DFT results

| formula | symmetry | case | method | remark | result |
|---|---|---|---|---|---|
| orthorhombic Sc₂Mo₃O₁₂ | - | vanadium substitutional on Sc | r2SCAN with HSE06 band edges | further charges may be stable | PL FWHM (300 K, hole capture, initial charge 0) 0.66 eV |
| CsSbSe₂(110) | #14 | terminated by CsSe over SbSe, from the bulk band edges | HSE06 hybrid DFT | - | IP 4.54 eV |
| ReFeP(100) | #62 | terminated by P over Fe | r2SCAN meta-GGA | - | vacuum work function 4.85 eV |
| AgIn(SO₄)₂ | #12 | Sn substitutional on In | HSE06 hybrid DFT | - | (1−/1+) charge transition level above the VBM 2.49 eV; (1−/1+) charge transition level below the CBM 1.82 eV |
| CdZnS₂ | #26 | vanadium substitutional on Zn | r2SCAN with HSE06 band edges | - | PL FWHM (300 K, hole capture, initial charge 0) 0.40 eV |
| Sr₄BiI₅ | #12 | C substitutional on Bi, Δμ at the growth limit of lowest defect ΔHf | r2SCAN+rVV10 with HSE06 band edges | further charges may be stable | formation energy (charge 0, Fermi level at VBM) 1.78 eV; formation energy (charge -1, Fermi level at VBM) 2.58 eV |
| Pd₇Se₂(104̄) | #14 | terminated by Se over 2 Pd | r2SCAN meta-GGA | - | average surface stress (fxx + fyy)/2 (positive in tension) 2.4 N/m |
| Rb₂PdF₆ | #225 | Sr substitutional on Rb | r2SCAN with HSE06 band edges | further charges may be stable; Its formation energy is below zero at every Fermi level, so either the crystal takes up this defect in bulk, or a competing phase that would limit it isn't listed | unpaired electron count at charge +1 0.00; unpaired electron count at charge 0 1 |
| LaNi2P2 | I4/mmm | (001) surface, ending in half a plane of La over P | r2SCAN meta-GGA | - | γ_surf 1.21 J m⁻² |
| argyrodite Ag₇PS₆ | - | Cd substitutional on Ag, 12b site (0.02, 0.35, 0.32), under growth conditions most favorable to the defect | r2SCAN with HSE06 band edges | further charges may be stable | E_form (EF at midgap) 0.29 eV |
| In₀.₅Y₀.₅Te | #225 | random mixed crystal | r2SCAN+rVV10 | - | formation enthalpy -1.07 eV per atom |
| delafossite AgRhO2 | R-3m | interstitial H, in the growth that favours it most | r2SCAN with HSE06 band edges | further charges may be stable | formation energy (charge +1, Fermi level at VBM) 1.13 eV; formation energy (charge -1, Fermi level at VBM) 4.70 eV |
| HfSnSe₄ | #10 | - | r2SCAN+rVV10 | - | layer thickness between outermost atomic planes 3.14 angstrom; interlayer d-spacing of the bulk 6.20 angstrom; minimum interlayer atom–atom distance 3.74 angstrom |
| AuCrS₂(101̄1) | #166 | terminated by a half layer of Cr over S, from the bulk band edges | HSE06 hybrid DFT | - | electron affinity (EA) 2.83 eV |
| β-PbO(100) | #57 | terminated by Pb over O, from the bulk band edges | r2SCAN+rVV10 | - | IP 4.98 eV |
| ZnSe | - | defect pair of an In substitutional on Zn and a vacant Zn site | HSE06 hybrid DFT | - | (1−/0) charge transition level above the VBM 0.39 eV; (1−/0) charge transition level below the CBM 2.03 eV |